Calculated properties

Q: What does DFT (PBEsol) give for the Σ3 (111)[1-10] symmetric tilt CSL boundary in CsCl-type RhAl with Al substituted by Rh (one antisite atom per 0.61 nm²) (remark: not checked against measurements)?
A: The energy change on moving the solute from a substitutional site in bulk RhAl to the most stable segregation site is -0.40 eV.